First-principles data

Calculations on an In atom (bonded to 5 O; 2.82 Å from the defect) at interstitial H (charge -1; as a hydroxyl; nearest metals Ga at 2.4 Å, In at 2.5 Å, Zn at 2.5 Å, In at 2.8 Å and In at 2.8 Å) in a-InGaZnO₄ model prepared by cooling at 270 K/ps with HSE06 on r2SCAN geometries (remark: such values missed their lab check, which had only other elements; a learned potential made the glass; metals trap two of the electrons, and in HSE06 such forms are almost never as stable as charge +1; includes a lasting rearrangement of the glass) yield a QCC C_Q for In-115 of 260 MHz.
With DFT-r2SCAN, we obtain for LiTaO₃ (R3c, #161) (LiNbO₃-type, uniaxial compression along [0001], other stress components relaxed) a σ_true (compression positive) at compressive strain ε = 12% of 28.4 GPa.
Calculations on the gas-phase dissociative electron attachment e⁻ + BHMe2 → BHMe + CH3⁻ with CCSD(T)//ωB97X-D3(BJ) (remark: not checked against measurements) yield a 0 K thermochemical threshold energy of 4.37 eV.
Calculations on the aqueous SiF₃-H + H2O reaction (Si-H cleavage) (associative pathway in pure water, 3 extra explicit H2O) with ωB97M-V/SMD//B3LYP-D4 (remark: this method missed its lab check) yield an electronic energy ΔE of the prereaction complex referenced to the free reactants of -13.3 kJ/mol, a ΔEel (separated reactants → INT1 adduct) of -37.5 kJ/mol, an electronic energy of the second transition state (hydrogen transfer) with respect to the isolated reactants of -32.3 kJ/mol, an electronic energy ΔE of intermediate 2 (adduct) referenced to the free reactants of -43.7 kJ/mol, an electronic energy of the third transition state relative to the separated reactants (Si-H breaks and 2 H transfers) of 25.3 kJ/mol and a ΔE_elec of the product complex vs. separated reactants of -97.9 kJ/mol.